crystal & space group & system & method & remark & surface energy [J/m2] \\
\hline
TiAl2 & Cmmm & (010) surface, 12.2 Å film & GGA-PBE & - & 1.6 \\
FeCo$_{2}$(0001) slab & P$\bar{3}$m1, No. 164 & 12.3 Å thick film & optB88-vdW & doubtful: it includes the strain energy of another functional's geometry & 2.4 \\